Computed values

## bare RuAl(110), ordered monolayer of the sulfonic acid C6H6O3S (R-SO3H → RSO3* + ½ H2, R = phenyl)
r2SCAN+rVV10 on rev-vdW-DF2 geometries results
remark: this kind of calculation missed its lab check; r2SCAN+rVV10's magnetism here may be an artefact; at one density or more, a ring has leant over, and binds through its carbons
preferred areal density based on per-molecule energy (3.19 versus 3.99): 3.19 molecules/nm²

## clean InAs(110), recoil ejection of As from the surface, 1.57 nm² slab at 0 K, outermost As launched along the outward normal, 3 bonds to substrate In
PBEsol on r2SCAN geometries results
remark: not checked against measurements
energy to remove a neutral As atom to infinity without relaxation: 5.25 eV

## hydrolysis of Si-O in the Si(OH)2-O linkage of the Si(OH)2O(SiH2O) ring (cluster model of strained SiO2) by water with NH3 assisting, in aqueous solution, 1 M etchant, 3 more waters treated explicitly, associative channel
LC-ωPBE-D3(BJ)/SMD//B3LYP-D4 results
remark: this method missed its lab check
free energy of the pre-reaction complex with respect to the isolated reactants at 25 °C: 5.2 kJ mol⁻¹
ΔG‡(TS1) vs. separated reactants (Si–O formation + H transfer, 25 °C): 26.2 kJ mol⁻¹
ΔGIM relative to the sum of the isolated reactants (adduct intermediate, T = 25 °C): -28.0 kJ mol⁻¹
Gibbs energy at 25 °C of the second transition state, where the silicon–oxygen bond breaks, referenced to infinitely separated reactants: -20.1 kJ mol⁻¹
Gibbs energy ΔG of the post-reactive complex relative to the reactants at infinite separation (25 °C): -80.9 kJ mol⁻¹

## alpha-quartz silicon dioxide, complex formed by a Li interstitial defect and Zr at the Si position (Li_i–Zr_Si), spin state with total moment 0 μB for defect charge +1 and 1 μB for defect charge 0
HISS results
remark: this method missed its lab check
(+/0) CTL above the VBM: 6.80 eV
(+/0) CTL below the CBM: 2.18 eV

## the (101) surface of monoclinic (P21/c) Hf0.5Zr0.5O2, with water at a chemical potential of -1.0 eV from a free molecule's energy at 0 K, lowest termination found
r2SCAN+rVV10 results
remark: not checked against measurements
surface concentration of water: 4.9 H2O per nm²

## Sn substituting for Al at the Σ5 (310)[001] symmetric tilt grain boundary in CsCl-type RhAl, one solute atom per 0.84 nm²
DFT (r2SCAN) results
remark: not checked against measurements
segregation energy at the most stable site, relative to a substitutional site in bulk RhAl (negative = favorable segregation): -1.60 eV

## interstitially incorporated Mg in H-containing amorphous SiOCN (11% H), charge state +2, EF at midgap, averaged over the lowest-energy site of each cell
DFT (r2SCAN) results
remark: not checked against measurements; the glass is a bond-switching model
heat of solution relative to bulk Mg: 0.60 eV
incorporation energy relative to an isolated Mg atom: -1.11 eV

## reaction [Al(H2O)6]³⁺ + C2H4NO2⁻ ⇌ [Al(C2H4NO2)(H2O)4]²⁺ + 2 H2O in aqueous solution, ligand, in any protonation state: glycinate
ωB97M-V/SMD//B3LYP-D4 with no outer waters results
remark: this method missed its lab check; the method's mean absolute error on like measurements is 9.3 log units
log10 of the stability constant at 25 °C: 19.6
ΔrG⦵(25 °C): -111.6 kJ mol⁻¹

## CuAl [C2/m], interstitial F, having pushed one Cu off its site, cell with β = 125°
DFT (r2SCAN) results
defect relaxation volume (240-site supercell): 11.8 Å3
shortest defect–Al distance: 1.89 Å
Bader charge of the F defect atom: -1.06 e

## alpha-Al2O3 [R-3c], Mg on Al's site next to Zr on Al's site, charge +1, spin 1/2, about C1 symmetry, nucleus: Al with 6 O at 1.85 to 1.96 Å, 1.94 Å from the atom with the most spin
DD-PBE0 on HSE06 geometries results
remark: the isotropic part lacks core polarization
isotropic hyperfine parameter a for ²⁷Al: -14.0 MHz
²⁷Al dipolar hyperfine coupling b (A∥ = a_iso + 2b): 0.88 MHz

## ordered Ga0.5Al0.5Sb [No. 115], Ru at the Al position (Ru_Al), alloy with ordered site occupancies
hybrid DFT (HSE06) results
remark: a charge may not be stable
lowest stable net charge: -2 e

## cubic boron nitride, complex formed by C at the B position and Be at the B position (C_B–Be_B), Cs-symmetric defect, net charge 0
DFT (r2SCAN) results
average distance between the defect C atom and 4 neighboring N atoms: 1.502 Å
average distance between the defect Be atom and 4 neighboring N atoms: 1.650 Å
total spin moment m_spin: 0 μ_B

## an O vacancy holding one H in amorphous In-Sc oxide (In:Sc = 5:1), 5 sampled sites that can trap electrons, Fermi level at the conduction band minimum
DD-PBE0 results
remark: a learned potential made the glass; not checked against measurements
sites stable in the +1 charge state, as a share of all sites: 80 %
sites stable in the -1 charge state, as a share of all sites: 20 %

## β-Si3N4(0001) (NH2: 6.0 nm⁻², NH: 6.0 nm⁻²), band of the antisymmetric N-H stretch of NH2 bonded to Hf (3 modes per cell) at the reacting site before the step N-H* + N-Hf(NH2)3* → (N)2Hf(NH2)2* + NH3 (earlier: HfCl4 binds at N-H and loses Cl as HCl, then NH3 replaces the grafted group's Cl with NH2, releasing HCl (three times)), cell area 1.5 nm²
DFT-PBEsol results
remark: such values missed their lab check in r2SCAN+rVV10
harmonic vibrational frequency (intensity-weighted average): 3484 cm⁻¹

## rhodium (100) surface, bare before adsorption, with 20.9 × 10¹⁴ H atoms/cm² adsorbed, reaction 1/2 H2(g) → H(surface), 1.15 nm² surface cell
r2SCAN+rVV10 results
remark: this method missed its lab check; its electronic state is in doubt; r2SCAN+rVV10's magnetism here may be an artefact
average reaction energy from zero to this coverage: -0.55 eV
mean ΔE_rxn from 13.9 nm⁻² up to this coverage: -0.42 eV

## TiN(111), with a full layer of NH in the places of the next N, O atom (bonded to Ti of the surface; accepting an H bond from N) of reacted O3 (split into HO2 (with H from the slab, on Ti) and O (on Ti)), coverage 1.08 per nm²
r2SCAN ΔSCF on r2SCAN+rVV10 geometries results
remark: its lab check passed, but had no case like this; an idealized termination; other products may be lower
O 1s binding energy (referenced to the Fermi level, calibrated to one measured line): 528.70 eV

## amorphous Ga-Zn oxide (Ga:Zn = 2:1), Ga atom (bonded to 4 O; 3.87 Å from the defect) at an O vacancy (charge 0; the missing O was bonded to 3 Ga; nearest metals Ga at 1.4 Å, Ga at 1.5 Å, Ga at 2.8 Å, Ga at 3.4 Å and Ga at 3.6 Å)
LAK on r2SCAN geometries results
remark: such values missed their lab check; a learned potential made the glass; includes a lasting rearrangement of the glass
NQCC C_Q for Ga-71: 15.5 MHz

## carbon substituting for oxygen together with added hydrogen near the amorphous HfO2/amorphous InGaZnO4 interface, distance from interface 1 into the amorphous InGaZnO4: 3.1 Å
HISS results
remark: one site in one model; one charge is only metastable; the passivant doesn't stay bonded at the defect; includes a wider rearrangement of the stack; its depth differs with its charge; the same calculation in HSE06 missed its lab check
Fermi level above the amorphous InGaZnO4 VBM at which charge states +3 and +2 have equal formation energy: 4.86 eV

## organosilicate glass (SiCOH) with one methyl group to three Si (modelled as Si30C10O55H30), reaction Si-O + HBr → Si-Br + H-O of one molecule with one Si-O bond, at the bond with the lowest transition state found
r2SCAN+rVV10 results
remark: barely checked against measurements; the glass is a bond-switching model; probably about 0.2 eV too low, to judge by coupled cluster on molecules; the attacked bond doesn't fully break
ΔE‡ relative to the molecule's lowest minimum beside the bond: 1.10 eV

## monoclinic hafnium dioxide [No. 14], complex formed by W at the Hf position and La at the Hf position (W_Hf–La_Hf), charge -2, spin 3/2, about C1 symmetry, nucleus: W with 6 O at 2.03 to 2.20 Å, part of the defect and with the most spin
hybrid DFT (HSE06) results
remark: transition-metal guests' couplings missed their lab check; the orbital term is left out, and may be large; the isotropic part lacks core polarization; in a test radical the isotropic part was over 25% off the all-electron value
axial hyperfine parameter b for ¹⁸³W (with A∥ = a + 2b): 1.94 MHz

## bare Si(100) p(2x2) slab with tilted dimers, one impact of a neutral 50 eV Xe atom, at normal incidence, lateral offsets 1.79 Å from Si at the top and 0.84 Å from Si 1.4 Å down from the top, surface at 0 K
RPBE on r2SCAN geometries results
remark: not checked against measurements; a longer run might end differently; not converged with the k-mesh; one trajectory, not a mean
post-impact energy change, relaxed slab holding the Xe plus departed species at rest, referenced to the pristine slab plus free projectile: 9.12 eV

## Sc in place of one Co atom 0.9 Å below the Co/Si-terminated CoSi(100) surface, Sc relaxes off the site
r2SCAN+rVV10 on rescaled rev-vdW-DF2 geometries results
remark: the same calculation in rev-vdW-DF2 missed its lab check on pure metals; the slab may have a lower magnetic state; the clean slab may be magnetic
substitution energy of Sc for Co relative to solid Sc and ferromagnetic bulk Co: -0.49 eV

## tin(IV) sulfide [No. 164], 1T phase, slip plane (0001), shear direction [-1100], remaining stresses relaxed to zero
r2SCAN+rVV10 results
remark: the indices depend on the axes' setting, which may be turned 180° about c from the usual one
volume strain εV under 14% applied shear strain: 4.6 %
volume strain εV under 17.5% applied shear strain: 6.5 %

## amorphous In-Ga-Zn oxide (In:Ga:Zn = 5:1:3), Zn atom (bonded to 3 O and 1 H; to 4 O without the defect; 1.78 Å from the defect) at an O vacancy with one H 3.8 Å away (charge -1; as H on metal; the missing O was bonded to 1 Ga and 2 Zn; the metals nearest to the vacant site are In at 1.6 Å, In at 1.8 Å, Zn at 1.9 Å, Zn at 3.5 Å and In at 3.6 Å)
DFT (r2SCAN) results
remark: such values missed their lab check; a learned potential made the glass; it may ionize in a larger cell; metals trap two of the electrons, and in HSE06 such forms are almost never as stable as charge +1
⁶⁷Zn quadrupolar coupling constant C_Q: -25.4 MHz
EFG asymmetry parameter η: 0.80